DFT results

Crystal  Case  Method  Remark  Result
a free-standing (101) film of 8 cation layers cut from polar orthorhombic (Pca21) HfO2  polar axis c, with 1 × (F⁻ added on the positive face and O replaced by F on the negative face) per 36 Å² cell  PBEsol on r2SCAN+rVV10 geometries  not checked against measurements  surface formation energy (mean of both faces, relative to the crystal and free HF and H2O at 0 K) 1.07 J/m^2; relative energy ΔE with the bulk m-phase (P21/c) and isolated HF and H2O at 0 K as reference states 363.4 meV per cation; energy of the uncleaved crystal above the bulk monoclinic phase (space group P21/c) 60.0 meV per cation; reaction energy per pair of surface charges added to the bare film, consuming HF and releasing H2O (negative = favorable) -4.094 eV; vacuum-level shift on going from the negatively to the positively polarised face -0.58 eV
a free-standing (001) film of 6 cation layers cut from antipolar orthorhombic (Pbca) ZrO2  indexed on a 10.1 × 5.3 × 5.1 Å cell, in-plane lattice relaxed, with areas as cut, bare  one-shot HSE06 on r2SCAN+rVV10 orbitals and geometries  not checked against measurements  surface formation energy (mean of both faces) 1.66 J/m^2; excess energy over the monoclinic bulk crystal (space group P21/c) 512.9 meV per cation; energy of the uncleaved crystal above the bulk monoclinic phase (space group P21/c) 54.5 meV per cation
vacuum-separated Hf0.5Zr0.5O2 (-101) slab containing 8 cation layers and constructed from the monoclinic structure (space group P21/c)  alternating Hf/Zr layers, 1 substitution(s) of 2 F for one O per 35 Å² cell on each side  HSE06 on r2SCAN+rVV10 geometries  not checked against measurements  surface formation energy (mean of both faces, relative to the crystal and free HF and H2O at 0 K) 0.16 J/m^2; relative energy ΔE with the bulk m-phase (P21/c) and isolated HF and H2O at 0 K as reference states 44.1 meV per cation; oxygen-to-fluorine substitution energy of the bare film per O replaced by 2 F (reactant HF, byproduct H2O, negative if favorable) -2.732 eV; magnitude of the vacuum potential step across the slab 0.00 eV; change in ionization potential relative to the bare film (from the bulk VBM, averaged over both surfaces) 2.09 eV